α-cristobalite SiO2(101) with 4.9 single silanols per nm², band of the torsion of OH bonded to Hf (one mode per cell) at the reacting site before the step Hf-O-H* + SiH3(NiPr2) → Hf-O-SiH3* + HNiPr2 (earlier: HfCl4 binds at O-H and loses Cl as HCl, then H2O replaces the grafted group's Cl with OH, releasing HCl (three times)), 1.6 nm² cell by r²SCAN+rVV10 (remark: such values missed their lab check in r2SCAN+rVV10; less sure, as it couples to atoms that were held) → vibrational frequency in the harmonic approximation 429 cm^-1, harmonic frequency with H replaced by D 328 cm^-1
amorphous indium zinc oxide with an atomic In:Zn ratio of 1:1, In atom (with a share of the trapped electrons; neighbours O at 2.21, 2.27, 2.36 and 2.41 Å; nearest metal Zn at 2.82 Å; 1.48 Å from the defect) at an O vacancy (charge 0; the missing O was bonded to 1 In and 3 Zn; nearest metals In at 1.5 Å, Zn at 1.7 Å, Zn at 2.4 Å, Zn at 2.4 Å and In at 3.4 Å) by r²SCAN ΔSCF (remark: not checked against measurements; a learned potential made the glass) → ΔBE(In 3d) relative to the In mean in the defect-free film -0.13 eV
Mg-Hf co-doped wurtzite GaN with 8.33% Mg and 8.33% Hf on the cation sites, (0001) film, εxx = εyy = +2%, single SQS cell (Ga40Mg4Hf4N48) by DFT (LDA) (remark: not checked against measurements) → c-axis longitudinal speed of sound under open-circuit conditions 7.03 km s⁻¹
SiH2⁺ + SiH2⁻ channel in electron-impact dissociation of gas-phase Si2H4, parent molecule: disilene by PBE0-D3(BJ)//ωB97X-D3(BJ) (remark: not checked against measurements) → thermodynamic energy threshold E_thr at 0 K 10.51 eV
PdAl2 [Fm-3m] by DFT-HSE06 (remark: not checked against measurements) → ρλ at constant λ 7.80 ×10⁻¹⁶ Ω m²
reaction of WBr5 with SiH4 to form W(SiH3)Br4 and HBr in the gas phase by transition-state theory with Eckart tunneling on ωB97M-V//ωB97X-D3(BJ) (remark: not checked against measurements; a structure keeps a stray imaginary mode; strong spin-orbit coupling is left out) → log10 of the per-collision reaction probability at 100 °C in the high-pressure limit -16.9, log10 of the per-collision reaction probability at 200 °C in the high-pressure limit -14.1, log10 of the per-collision reaction probability at 300 °C in the high-pressure limit -12.3, log10 of the per-collision reaction probability at 400 °C in the high-pressure limit -11.0
electron-impact cracking of Ir(C2H4)2 gas to Ir(C2H4)⁺ + C2H4 + 2e⁻ by B2GP-PLYP-D3(BJ)//ωB97X-D3(BJ) (remark: not checked against measurements) → thermodynamic energy threshold E_thr at 0 K 9.95 eV
the reaction Si2H6* → 2 SiH3* on Ru/Si-terminated CsCl-type RuSi(110) by rev-vdW-DF2 (remark: not checked against measurements; an adsorbate has partly split) → ΔE of reaction with adsorbates at infinite separation 0.05 eV
amorphous Ga2O3 (a-Ga2O3), Ga atom (bonded to 5 O at 1.86 to 2.10 Å), defect-free, melt-quenched sample 4 by DFT-r2SCAN (remark: such values missed their lab check; a learned potential made the glass) → ⁷¹Ga NMR quadrupolar coupling parameter C_Q -20.8 MHz, EFG asymmetry parameter η 0.27
CoSi2(111) without adsorbates, its outer trilayer consisting of one Co plane between two Si planes, surface Co atom (bonded to 7 Si, and to C of the adsorbate; 0.4 Å below the adsorbate-free surface's top heavy atom) beside reacted EtCOOH (split into C3H5O (on Co and Si) and OH (on Si)), surface coverage 0.91 nm⁻² by PBEsol ΔSCF on r²SCAN+rVV10 geometries (remark: its lab check passed, but had no case like this; its calibration, in a metal, may not carry over; other products may be lower) → binding energy Eb of the cobalt 2p3/2 level with respect to the Fermi energy after calibration to one experimental line 778.95 eV
amorphous Zn2SiO4, reaction Si-O + HF → Si-F + H-O of one molecule with one Si-O bond, at one 1.63 Å bond picked as typical, with the attacked Si bonded to 4 O, and the leaving O to 1 Si and 2 Zn at angles of 122° and 129° to the bond by PBE0-D3(BJ) on r²SCAN+rVV10 geometries (remark: the same calculation in r2SCAN+rVV10 missed its lab check on reaction energies; a learned potential made the glass; other bonds change too; the search is unsure in glasses with a metal) → E(product) − E(empty glass) − E(free molecule) -0.31 eV
hydrogenated a-Si containing 10 atomic percent hydrogen (represented by H12Si108), reaction Si-H + H2O → Si-OH + H2 of one molecule with one Si-H bond, at one 1.5 Å bond picked for a low transition state, with the attacked Si bonded to H at 1.50, Si at 2.32, Si at 2.37 and Si at 2.38 Å, and the leaving H to 1 Si by PBE0-D3(BJ) on r²SCAN+rVV10 geometries (remark: a learned potential made the glass) → computed supercell bandgap at the Γ point prior to insertion of the molecule 2.23 eV, computed supercell band gap at Γ with the unreacted molecule nearby 2.12 eV, computed Γ-point band gap of the cell at the transition state 1.46 eV, computed supercell band gap at Γ in the product state 2.24 eV
reaction Ti(N(CH3)2)2(NH)Cl* → Ti(N(CH3)2)2NCl* + H* on N/Ti-terminated TiN(100) by harmonic transition-state theory on optB88-vdW//rev-vdW-DF2 (remark: the same calculation in rev-vdW-DF2 missed its lab check on barriers) → log10 kf(200 °C) in s⁻¹ -3.8, log10 kf(300 °C) in s⁻¹ -0.9, log10 kf(400 °C) in s⁻¹ 1.1, log10 kb (s⁻¹ per site, unit coverages) at 300 °C 5.2
reaction Ir(EtCp)(chd)* → Ir(cyclo[CH2CHCHCHCHCH])(EtCp)* + H* on Ir(111) precovered with 7.4 O per nm², 1.61 nm² cell, chd: 1,3-cyclohexadiene by rev-vdW-DF2 → d(C–H) at the transition state for the bond being cleaved 1.48 Å, transition-state imaginary-mode wavenumber with immobile slab atoms, sign dropped 630 cm^-1, Q_ads^TS (Bader, net) 0.72 e, ZPE(TS) − ZPE(reactant state) -0.13 eV
zirconium-alloyed rutile TiO2 containing 1 Zr in place of Ti per 8 formula units, fully strained epitaxial (101) film on SnO2, P1 phase, ideal rutile axes, monodomain, T = 0 K, fixed strain by DFT (LDA) (remark: the same calculation in r2SCAN+rVV10 missed its lab check; for one orientation of the dopants; the cell is polar, so this may be a frozen ferroelectric's response; undoped rutile TiO2 comes out much too soft) → large-signal εr (E ⊥ film plane, ±1 MV/cm) 132, induced OOP polarization at 1 MV/cm (dielectrically stiffer sense) 11.37 μC/cm², energy density ∫E dP on charging to 1 MV/cm in the stiffer of the two out-of-plane directions 5.63 J/cm³
amorphous InGaZnO4 (cooled at 270 K/ps), Ga atom (bonded to 4 O; 3.81 Å from the defect) at an O vacancy holding one H (charge +1; as H on metal; the missing O was bonded to 2 In and 2 Ga; nearest metals Ga at 1.8 Å, In at 2.1 Å, Ga at 2.3 Å, In at 2.5 Å and In at 3.6 Å) by DFT-r2SCAN (remark: not checked against measurements; a learned potential made the glass; without the cell's charged background, about 0.2 eV higher per unit of positive charge; with the core hole its sign may differ) → Ga 1s binding energy shift without final-state effects, relative to the Ga average in the defect-free film 0.17 eV, initial-state Ga 1s core-level binding energy shift relative to the same atom in the defect-free structure 0.02 eV
MeOH adsorbed on AlN(0001), with NH2 on three in four of the top Al atoms and NH3 on the rest, coverage 1.00 per nm², intact by r²SCAN+rVV10 (remark: the slab has an unscreened polarization field) → Q_Bader(adsorbate), net -0.05 e, E_vac(after adsorption) − E_vac(before adsorption) 0.29 eV
gas-phase reaction RuCpCl(CO)2 → RuCpCl(CO) + CO by a collision-limit estimate on r²SCAN-D4//PBE0-D3(BJ) (remark: not checked against measurements) → log10 of the upper limit to the high-pressure-limit rate constant (s⁻¹) at 200 °C -1.2, log10 of the upper limit to the high-pressure-limit rate constant (s⁻¹) at 300 °C 2.1, log10 of the upper limit to the high-pressure-limit rate constant (s⁻¹) at 400 °C 4.5
isolated neutral O–Na diatomic system, lowest electronic state found, classical scattering, repulsive part of the potential, Na projectile on a stationary O target, lab-frame energy by scalar-relativistic r²SCAN (remark: not checked against measurements) → nuclear stopping cross-section Sn(E) at E = 244 eV 196 eV Å², nuclear stopping cross-section Sn(E) at E = 731 eV 307 eV Å², nuclear stopping cross-section Sn(E) at E = 2437 eV 447 eV Å², nuclear stopping cross-section Sn(E) at E = 7311 eV 496 eV Å²
clean Ru(0001), reaction Hf(OtBu)4 → Hf(OtBu)3* + OtBu* (Hf(OtBu)4 = tetrakis(tert-butoxo)hafnium) at a full inhibitor layer of acetylacetone (enol) (bound by Hacac → C5H7O2* + ½ H2; 2.5 per nm²), 1.57 nm² periodic slab, gas held at 10 Pa by transition-state theory on rev-vdW-DF2//r²SCAN+rVV10 (remark: not checked against measurements; an unconfirmed saddle; the inhibitors move aside, over an unknown barrier; the product can fall back, so it assumes a further step that takes 1 s; with estimated vibrations) → log10(r_net / s⁻¹) per site at 150 °C, competing reactions neglected -24.2, log10(r_net / s⁻¹) per site at 250 °C, competing reactions neglected -20.6, log10(r_net / s⁻¹) per site at 350 °C, competing reactions neglected -19.2
tetragonal AlTiN2 [I41/amd, no. 141], V_N–F complex by PBEsol on rescaled r²SCAN geometries (remark: not checked against measurements) → base-10 logarithm of the number of vacancies per host atom needed to bind half of the fluorine atoms at 100 °C -74.9, base-10 logarithm of the number of vacancies per host atom needed to bind half of the fluorine atoms at 400 °C -41.6, base-10 logarithm of the number of vacancies per host atom needed to bind half of the fluorine atoms at 800 °C -26.2
N vacancy close to the Si(001)/Si3N4 interface, 0.3 Å from interface 1 in a-Si3N4, coordinated by 3 Si by TASK (remark: one site in one model; the carrier is trapped on other atoms nearby; the defect moves or rebonds away from this site; not converged with the cell's size; the same calculation in HSE06 missed its lab check) → defect level (0/-1) above EV of silicon 0.38 eV
zinc and silicon co-doped AlN, rocksalt phase, at 8.33% and 8.33% of the cation sites, respectively, unstressed, disorder represented by a single Al40Zn4Si4N48 quasirandom cell by r²SCAN+rVV10 (remark: not checked against measurements) → a lattice parameter 4.045 Å
Dy-doped monoclinic HfO2 (P21/c) with Dy on 6.25% of cation sites and charge-compensating vacancies on 1.56% of O sites, unstressed, disorder represented by a single Hf30Dy2O63 quasirandom cell by DFT-PBEsol (remark: not checked against measurements; 4f levels left out) → computed E_gap (counting any defect levels) 3.80 eV